DFT results

LAK on r2SCAN geometries gives an In atom (bonded to 5 O; 3.13 Å from the defect) at interstitial H (charge -1; as a hydroxyl; nearest metals Zn at 2.3 Å, Ga at 2.5 Å, Ga at 2.5 Å, Zn at 2.6 Å and Zn at 2.8 Å) in In-Ga-Zn oxide (amorphous, 2:1:2 metal atomic ratio) (remark: such values missed their lab check, which had only other elements; a learned potential made the glass; metals trap two of the electrons, and in HSE06 such forms are almost never as stable as charge +1) a ¹¹⁵In C_Q of 201 MHz.

DFT (r2SCAN) predicts that an In atom (bonded to 4 O; to 5 O without the defect; 2.29 Å from the defect) at an O vacancy (charge 0; the missing O was bonded to 2 In and 1 Ga; nearest metals Ga at 1.4 Å, In at 1.7 Å, In at 2.3 Å, Ga at 3.3 Å and Zn at 3.8 Å) in low-density amorphous InGaZnO4 (4.75 g/cm³) (remark: such values missed their lab check, which had only other elements; a learned potential made the glass) has a ¹¹⁵In C_Q of -335 MHz and a quadrupolar asymmetry of 0.76.

LAK on r2SCAN geometries gives an In atom (bonded to 5 O; 2.66 Å from the defect) at interstitial H (charge -1; as a hydroxyl; nearest metals Ga at 2.4 Å, In at 2.6 Å, In at 2.7 Å, Zn at 3.3 Å and In at 3.6 Å) in amorphous In-Ga-Zn oxide (In:Ga:Zn = 3:1:2) (remark: such values missed their lab check, which had only other elements; a learned potential made the glass; it may ionize in a larger cell; metals trap two of the electrons, and in HSE06 such forms are almost never as stable as charge +1) a ¹¹⁵In C_Q of 96 MHz.

HSE06 on r2SCAN geometries predicts that an In atom (bonded to 6 O at 2.13 to 2.33 Å) in amorphous In-Ga-Zn oxide (In:Ga:Zn = 2:1:1) (defect-free, quenched sample 5) (remark: such values missed their lab check, which had only other elements; a learned potential made the glass) has a ¹¹⁵In C_Q of -143 MHz.

HSE06 on r2SCAN geometries predicts that an In atom (bonded to 5 O; 2.88 Å from the defect) at interstitial H (charge +1; as a hydroxyl; nearest metals In at 2.8 Å, Ga at 2.9 Å, In at 2.9 Å, In at 3.1 Å and In at 3.1 Å) in amorphous InGaO_x (In/Ga = 3/1) (remark: such values missed their lab check, which had only other elements; a learned potential made the glass; includes a lasting rearrangement of the glass) has a ¹¹⁵In C_Q of 207 MHz.

HSE06 on r2SCAN geometries predicts that an In atom (bonded to 5 O; 2.88 Å from the defect) at an O vacancy holding two H (charge +2; as one H on metal and a hydroxyl; the missing O was bonded to 3 In; nearest metals In at 2.1 Å, In at 2.2 Å, In at 2.9 Å, Zn at 3.5 Å and In at 3.6 Å) in amorphous InZnO_x (In/Zn = 1/5) (remark: such values missed their lab check, which had only other elements; a learned potential made the glass) has a ¹¹⁵In C_Q of 287 MHz.

HSE06 on r2SCAN geometries predicts that an In atom (bonded to 6 O at 2.12 to 2.57 Å) in amorphous InZnO_x (In/Zn = 1/1) (melt-quench model no. 3, without defects) (remark: such values missed their lab check, which had only other elements; a learned potential made the glass) has a ¹¹⁵In C_Q of -231 MHz.

LAK on r2SCAN geometries predicts that an In atom (bonded to 6 O; 2.74 Å from the defect) at interstitial H (charge -1; as a hydroxyl; nearest metals In at 2.3 Å, In at 2.6 Å, In at 2.7 Å, In at 2.8 Å and In at 3.0 Å) in a-In2O3 (remark: such values missed their lab check, which had only other elements; a learned potential made the glass; it may ionize in a larger cell; metals trap two of the electrons, and in HSE06 such forms are almost never as stable as charge +1; includes a lasting rearrangement of the glass) has a ¹¹⁵In C_Q of 323 MHz.

HSE06 on r2SCAN geometries predicts that an In atom (bonded to 5 O; 3.05 Å from the defect) at interstitial H (charge -1; as H on metal; nearest metals In at 1.7 Å, Zn at 2.8 Å, In at 3.1 Å, Ga at 3.2 Å and Ga at 3.2 Å) in In-Ga-Zn oxide (amorphous, 3:2:1 metal atomic ratio) (remark: such values missed their lab check, which had only other elements; a learned potential made the glass; usually not the lowest form at this charge; the sign means little, as η is near 1) has a ¹¹⁵In C_Q of -266 MHz.

HSE06 on r2SCAN geometries gives an In atom (bonded to 6 O at 2.06 to 2.43 Å) (the higher in coupling of 2 such) in In-Ga-Zn oxide (amorphous, 4:1:1 metal atomic ratio) (melt-quench model no. 3, without defects) (remark: such values missed their lab check, which had only other elements; a learned potential made the glass) a ¹¹⁵In C_Q of 332 MHz.

r2SCAN with semicore states gives an In atom (bonded to 5 O at 2.06 to 2.43 Å) in amorphous InGaO_x (In/Ga = 1/1) (melt-quench model no. 4, without defects) (remark: such values missed their lab check, which had only other elements; a learned potential made the glass) a ¹¹⁵In C_Q of -173 MHz.

DFT (r2SCAN) gives an In atom (bonded to 5 O; 3.17 Å from the defect) at an O vacancy (charge +2; the missing O was bonded to 3 In and 1 Zn; nearest metals Zn at 1.9 Å, In at 2.3 Å, In at 2.6 Å, In at 2.7 Å and In at 3.2 Å) in amorphous InZnO_x (In/Zn = 2/1) (remark: such values missed their lab check, which had only other elements; a learned potential made the glass) a ¹¹⁵In C_Q of -233 MHz and a quadrupolar asymmetry of 0.84.